Simulation summary

[DFT (r2SCAN)] m-HfO2, H_{i}-Ti_{Hf} associate, μ_tot(q = -1) = 0 μB, μ_tot(q = -2) = 1 μB, q = -1 in a metastable atomic configuration (remark: one charge is never the lowest (negative U); the pair isn't bound at some charges; such barriers missed their lab check, and real ones can be far lower): Marcus barrier for conduction-band electron capture by the -1 charge state = 0.01 eV